{"compound": "pristine Ru(0001)", "system": "reaction Ru(PhEt)(Et-chd) → Ru(PhEt)* + Et-chd* (Ru(PhEt)(Et-chd) = (1-ethyl-1,4-cyclohexadiene)(ethylbenzene)ruthenium) at a full inhibitor layer of butanethiol (bound by BuSH → C4H9S* + ½ H2; 5.7 per nm²), 1.57 nm² supercell, gas pressure 10 Pa", "method": "transition-state theory on r2SCAN+rVV10", "remark": "not checked against measurements; a surface atom is drawn up, over an unknown barrier; from a constrained structure, not a true saddle; its electronic state is in doubt; the final products' energy is unknown; with estimated vibrations", "log10 of the net rate per site in s⁻¹, ignoring competing reactions (150 °C)": -87.6, "log10 of the net rate per site in s⁻¹, ignoring competing reactions (250 °C)": -70.9, "log10 of the net rate per site in s⁻¹, ignoring competing reactions (350 °C)": -59.6}
{"compound": "amorphous Si3N4 with 4.3 NH2 and 4.3 NH per 100 Å² of surface", "system": "reaction RuO4 → RuO4* (in which the surface's Si-N bond parts) at a full inhibitor layer of hexafluoroacetylacetone (enol) (bound by Hhfac + NH2* → C5HO2F6* + NH3; 1.7 per nm²), less one molecule per cell,, 1.16 nm² supercell, gas pressure 10 Pa", "method": "transition-state theory on optB88-vdW//r2SCAN+rVV10", "remark": "not checked against measurements; a structure isn't fully relaxed; from a constrained structure, not a true saddle; its edge-sharing tetrahedra may be unusually reactive; one patch of a glass that a learned potential made; the final products' energy is unknown; the slab has a lower form; with estimated vibrations", "log10 of the net rate per site in s⁻¹, ignoring competing reactions (150 °C)": -31.1, "log10 of the net rate per site in s⁻¹, ignoring competing reactions (250 °C)": -25.0, "log10 of the net rate per site in s⁻¹, ignoring competing reactions (350 °C)": -20.8}
{"compound": "pristine W(110)", "system": "reaction HfCl4 → HfCl4* (between the inhibitors) at a full inhibitor layer of diethyl disulfide (bound by Et2S2 → 2 C2H5S*; 2.7 per nm²), less one molecule per cell,, 1.48 nm² supercell, gas pressure 10 Pa", "method": "transition-state theory on rev-vdW-DF2//r2SCAN+rVV10", "remark": "not checked against measurements; from a constrained structure, not a true saddle; the inhibitors move aside, over an unknown barrier; the top may be a constrained point on the way into the layer; with estimated vibrations", "log10 of the net rate per site in s⁻¹, ignoring competing reactions (150 °C)": 3.5, "log10 of the net rate per site in s⁻¹, ignoring competing reactions (250 °C)": 2.8, "log10 of the net rate per site in s⁻¹, ignoring competing reactions (350 °C)": 2.1}
{"compound": "non-crystalline Al2O3 with 7.2 surface OH groups per square nanometer", "system": "reaction O-[C2H6ClSi]* + MoO2Cl2 → O-MoO2Cl* + [C2H6ClSi]Cl at a full inhibitor layer of dichlorodimethylsilane (bound by SiMe2Cl2 + H* → SiC2H6Cl* + HCl; 3.6 per nm²), 1.11 nm² supercell, gas pressure 10 Pa", "method": "transition-state theory on HSE06-D3(BJ)//r2SCAN+rVV10", "remark": "not checked against measurements; one patch of a glass that a learned potential made; the slab has a lower form; with estimated vibrations", "log10 of the net rate per site in s⁻¹, ignoring competing reactions (250 °C)": -15.9, "log10 of the net rate per site in s⁻¹, ignoring competing reactions (400 °C)": -12.4, "log10 of the net rate per site in s⁻¹, ignoring competing reactions (550 °C)": -10.1}
{"compound": "methylated amorphous SiO2 as a model for SiOCH, with 2.8 Si–CH3 nm⁻² and 1.4 OH nm⁻²", "system": "reaction [C2H3O2]* + Ru(EtCp)(NC4H4) → EtCp* + [C2H3O2]Ru(NC4H4) (Ru(EtCp)(NC4H4) = (ethylcyclopentadienyl)(pyrrolyl)ruthenium) at a full inhibitor layer of acetic acid (bound by AcOH + OH* → C2H3O2* + H2O; 0.7 per nm²), 1.45 nm² supercell, gas pressure 10 Pa", "method": "transition-state theory on optB88-vdW//r2SCAN+rVV10", "remark": "not checked against measurements; a higher saddle may lie on the way; from a constrained structure, not a true saddle; one patch of a glass that a learned potential made; the by-product is still bonded; the constraint may raise the top; the slab may have a lower form; with estimated vibrations", "log10 of the net rate per site in s⁻¹, ignoring competing reactions (150 °C)": -36.5, "log10 of the net rate per site in s⁻¹, ignoring competing reactions (250 °C)": -29.9, "log10 of the net rate per site in s⁻¹, ignoring competing reactions (350 °C)": -25.5}
{"compound": "non-crystalline Ta2O5 with 4.7 surface OH groups per square nanometer", "system": "reaction C5H13O3Si* + H2O → C5H14O3Si + OH* at a full inhibitor layer of trimethoxy(propyl)silane (bound by Si(nPr)(OMe)3 + H* → SiC5H13O2* + CH4O; 1.6 per nm²), 1.27 nm² supercell, gas pressure 10 Pa", "method": "transition-state theory on HSE06-D3(BJ)//r2SCAN+rVV10", "remark": "r2SCAN+rVV10 missed its lab check on layers' densities and losses; one patch of a glass that a learned potential made; the loss may only thin the layer; the slab has a lower form", "log10 of the net rate per site in s⁻¹, ignoring competing reactions (150 °C)": -10.4, "log10 of the net rate per site in s⁻¹, ignoring competing reactions (250 °C)": -6.6, "log10 of the net rate per site in s⁻¹, ignoring competing reactions (350 °C)": -4.8, "log10 of the net rate per site in s⁻¹, ignoring competing reactions (450 °C)": -3.9}
{"compound": "pristine Mo(110)", "system": "reaction Mo(PhEt)2 → C16H19Mo* + H* (by C-H scission; Mo(PhEt)2 = bis(ethylbenzene)molybdenum) at a full inhibitor layer of 3-hexyne (bound by hexyne → C6H9* + ½ H2; 3.3 per nm²), less one molecule per cell,, 1.54 nm² supercell, gas pressure 10 Pa", "method": "transition-state theory on r2SCAN+rVV10", "remark": "not checked against measurements; a structure isn't fully relaxed; assumes that the H is carried off; with estimated vibrations", "log10 of the net rate per site in s⁻¹, ignoring competing reactions (150 °C)": 1.6, "log10 of the net rate per site in s⁻¹, ignoring competing reactions (250 °C)": 0.8, "log10 of the net rate per site in s⁻¹, ignoring competing reactions (350 °C)": 0.4}
{"compound": "clean TiN(100) surface", "system": "reaction BuNH2 → C4H10N* + H* (by N-H scission, with the H going to the surface's N; BuNH2 = butylamine), 1.16 nm² supercell, gas pressure 10 Pa", "method": "transition-state theory on optB88-vdW//r2SCAN+rVV10", "remark": "r2SCAN+rVV10 missed its lab check on sticking probabilities; the product can fall back, so it assumes a further step that takes 1 s", "log10 of the net rate per site in s⁻¹, ignoring competing reactions (150 °C)": -11.1, "log10 of the net rate per site in s⁻¹, ignoring competing reactions (250 °C)": -10.7, "log10 of the net rate per site in s⁻¹, ignoring competing reactions (350 °C)": -11.2, "log10 of the net rate per site in s⁻¹, ignoring competing reactions (450 °C)": -11.5}
{"compound": "pristine Cu(111)", "system": "reaction [C8H17S]* + Ru(tmm)(CO)3 → [C8H17S]Ru(tmm)(CO)2* + CO (Ru(tmm)(CO)3 = tricarbonyl(trimethylenemethane)ruthenium) at a full inhibitor layer of 1-octanethiol (bound by OctSH → C8H17S* + ½ H2; 6.1 per nm²), 1.48 nm² supercell, gas pressure 10 Pa", "method": "transition-state theory on optB88-vdW//r2SCAN+rVV10", "remark": "not checked against measurements; from a constrained structure, not a true saddle; the final products' energy is unknown; with estimated vibrations", "log10 of the net rate per site in s⁻¹, ignoring competing reactions (150 °C)": -107.7, "log10 of the net rate per site in s⁻¹, ignoring competing reactions (250 °C)": -87.3, "log10 of the net rate per site in s⁻¹, ignoring competing reactions (350 °C)": -73.3}
{"compound": "amorphous HfO2 with 6.7 OH per nm²", "system": "reaction O-[C6H11]* + HfCp(NMe2)3 → O-Hf(C5H5)(NMe2)2* + [C6H11]NMe2 (HfCp(NMe2)3 = (cyclopentadienyl)tris(dimethylamido)hafnium) at a full inhibitor layer of 3-hexyne (bound by hexyne + H* → C6H11*; 2.5 per nm²), 1.19 nm² cell, gas at 10 Pa", "method": "transition-state theory on optB88-vdW//r2SCAN+rVV10", "remark": "not checked against measurements; a higher saddle may lie on the way; an unconfirmed saddle; one patch of a glass that a learned potential made; the separated products may be too high; with estimated vibrations", "log10 of the net rate per site in s⁻¹, ignoring competing reactions (150 °C)": -24.6, "log10 of the net rate per site in s⁻¹, ignoring competing reactions (250 °C)": -21.3, "log10 of the net rate per site in s⁻¹, ignoring competing reactions (350 °C)": -19.0}
{"compound": "Cu native-oxide surrogate, Cu2O(100) with 5.6 bridging OH per square nanometer", "system": "reaction O-H* + Hf(NMe2)4 → O-Hf(NMe2)3* + HNMe2 (Hf(NMe2)4 = tetrakis(dimethylamido)hafnium) at a full inhibitor layer of 3-hexyne (bound by hexyne + H* → C6H11*; 2.8 per nm²), 1.43 nm² supercell, gas pressure 10 Pa", "method": "transition-state theory on r2SCAN+rVV10", "remark": "not checked against measurements; with estimated vibrations", "log10 of the net rate per site in s⁻¹, ignoring competing reactions (150 °C)": -19.8, "log10 of the net rate per site in s⁻¹, ignoring competing reactions (250 °C)": -17.0, "log10 of the net rate per site in s⁻¹, ignoring competing reactions (350 °C)": -15.1}
{"compound": "pristine Co(0001)", "system": "reaction [C6H5N]H* + Ru(EtCp)2 → [C6H5N]Ru(EtCp)* + EtCpH (Ru(EtCp)2 = bis(ethylcyclopentadienyl)ruthenium) at a full inhibitor layer of aniline (bound by aniline → C6H6N* + ½ H2; 2.0 per nm²), less one molecule per cell,, 1.47 nm² supercell, gas pressure 10 Pa", "method": "transition-state theory on rev-vdW-DF2//r2SCAN+rVV10", "remark": "not checked against measurements; with estimated vibrations", "log10 of the net rate per site in s⁻¹, ignoring competing reactions (150 °C)": -16.9, "log10 of the net rate per site in s⁻¹, ignoring competing reactions (250 °C)": -13.9, "log10 of the net rate per site in s⁻¹, ignoring competing reactions (350 °C)": -11.9}
{"compound": "amorphous Si2N2O with surface coverages of 1.7 nm⁻² for NH2, 3.4 nm⁻² for OH and 3.4 nm⁻² for NH", "system": "reaction N-H* + MoF6 → N-MoF5* + HF, 1.18 nm² supercell, gas pressure 10 Pa", "method": "transition-state theory on rev-vdW-DF2//r2SCAN+rVV10", "remark": "this method missed its lab check on sticking probabilities; includes a surface proton's move; its edge-sharing tetrahedra may be unusually reactive; one patch of a glass that a learned potential made; other bonds change too; the adsorbed by-product has given its proton to another atom; the slab has a lower form; with estimated vibrations", "log10 of the net rate per site in s⁻¹, ignoring competing reactions (150 °C)": -2.4, "log10 of the net rate per site in s⁻¹, ignoring competing reactions (250 °C)": -2.2, "log10 of the net rate per site in s⁻¹, ignoring competing reactions (350 °C)": -2.1, "log10 of the net rate per site in s⁻¹, ignoring competing reactions (450 °C)": -2.0}
{"compound": "Si(100)-2×1 fully covered by H–Si–Si–OH dimers with the same orientation along the row", "system": "reaction Si-H* + Ru(EtCp)2 → Si-Ru(EtCp)* + EtCpH (Ru(EtCp)2 = bis(ethylcyclopentadienyl)ruthenium) at a full inhibitor layer of (dimethylamino)trimethylsilane (bound by SiMe3(NMe2) + H* → SiC3H9* + C2H7N; 3.4 per nm²), less one molecule per cell,, 1.18 nm² supercell, gas pressure 10 Pa", "method": "transition-state theory on HSE06-D3(BJ)//r2SCAN+rVV10", "remark": "not checked against measurements; with estimated vibrations", "log10 of the net rate per site in s⁻¹, ignoring competing reactions (150 °C)": -35.4, "log10 of the net rate per site in s⁻¹, ignoring competing reactions (250 °C)": -29.3, "log10 of the net rate per site in s⁻¹, ignoring competing reactions (350 °C)": -25.1}
{"compound": "non-crystalline TiO2 with 4.1 surface OH groups per square nanometer", "system": "reaction O-H* + MoCl5 → O-MoCl4* + HCl at a full inhibitor layer of acetylacetone (enol) (bound by Hacac + OH* → C5H7O2* + H2O; 2.0 per nm²), less one molecule per cell,, 1.46 nm² supercell, gas pressure 10 Pa", "method": "transition-state theory on r2SCAN+rVV10", "remark": "not checked against measurements; one patch of a glass that a learned potential made; with estimated vibrations", "log10 of the net rate per site in s⁻¹, ignoring competing reactions (250 °C)": 4.1, "log10 of the net rate per site in s⁻¹, ignoring competing reactions (400 °C)": 4.1, "log10 of the net rate per site in s⁻¹, ignoring competing reactions (550 °C)": 4.0}
{"compound": "pristine Pt(111)", "system": "reaction Hf(NMe2)4 → C8H23HfN4* + H* (by C-H scission; Hf(NMe2)4 = tetrakis(dimethylamido)hafnium) at a full inhibitor layer of 3-hexyne (bound by hexyne → C6H9* + ½ H2; 3.0 per nm²), 1.67 nm² supercell, gas pressure 10 Pa", "method": "transition-state theory on optB88-vdW//r2SCAN+rVV10", "remark": "not checked against measurements; a product has no bond to the surface, and might desorb; assumes that the H is carried off; with estimated vibrations", "log10 of the net rate per site in s⁻¹, ignoring competing reactions (150 °C)": -11.7, "log10 of the net rate per site in s⁻¹, ignoring competing reactions (250 °C)": -10.6, "log10 of the net rate per site in s⁻¹, ignoring competing reactions (350 °C)": -9.9}
{"compound": "bare C54-TiSi2(001) slab", "system": "reaction [C4H10O3P]* + Ru(tmm)(CO)3 → [C4H10O3P]Ru(tmm)(CO)2* + CO (Ru(tmm)(CO)3 = tricarbonyl(trimethylenemethane)ruthenium) at a full inhibitor layer of butylphosphonic acid (bound by BuPO3H2 → PC4H10O3* + H*; 3.8 per nm²), less one molecule per cell,, 1.57 nm² supercell, gas pressure 10 Pa", "method": "transition-state theory on rev-vdW-DF2//r2SCAN+rVV10", "remark": "not checked against measurements; an unconfirmed saddle; the slab has a lower form; with estimated vibrations", "log10 of the net rate per site in s⁻¹, ignoring competing reactions (150 °C)": -17.6, "log10 of the net rate per site in s⁻¹, ignoring competing reactions (250 °C)": -14.7, "log10 of the net rate per site in s⁻¹, ignoring competing reactions (350 °C)": -12.7}